First-principles data

| Compound | Theory | Remark | Barrier to cross the sheet from its most stable binding site [eV] |
|---|---|---|---|
| single Ga atom on freestanding GaSe monolayer with one Se vacancy in the top Se layer | HSE06+rVV10 on r2SCAN+rVV10 geometries | not checked against measurements; may not be converged | 2.93 |
| Mo adatom on freestanding pristine 1H-WSe2 monolayer, biaxially stretched by 6% | RPBE on r2SCAN+rVV10 geometries | not checked against measurements; may not be converged | 2.90 |